the orthorhombic Bi2N4Sc3Zr3(010) surface (Pnnm, no. 58) was studied in PET-MAD, on structures that it relaxed and DFT didn't (remark: on (010), with the saddle 1.03 eV below the gas), where its barrier to splitting gaseous H2O by a learned potential, which relaxed the structures equals 0.00 eV.

Fe5Co2Ga (P4/mmm) was studied in r²SCAN, where its formation energy equals -0.10 eV per atom.

Within r²SCAN, monoclinic IrMoPt2 (C2/m, no. 12) is found to have a formation energy of -0.27 eV per atom.

The (10-1) surface of La2Si2O7 (P21/c) (against: SiC) was studied in r²SCAN, where its semilocal ionisation energy equals 7.30 eV and its semilocal electron affinity equals 2.15 eV.